Calculated properties

Mg on Si's site in 3C-SiC (space group F-43m) (3C polytype, charge -1, spin 1/2, about C3v symmetry, nucleus: Si with 4 C at 1.82 to 1.90 Å, 3.78 Å from the atom with the most spin, mean of 6 alike) was studied in HSE06 hybrid DFT (remark: the isotropic part lacks core polarization), where its smallest-magnitude principal value of the ²⁹Si hyperfine tensor equals 2.16 MHz, its ²⁹Si hyperfine parameter A_2 (principal values ordered by magnitude) equals 2.77 MHz and its largest-magnitude principal value of the ²⁹Si hyperfine tensor equals 2.87 MHz.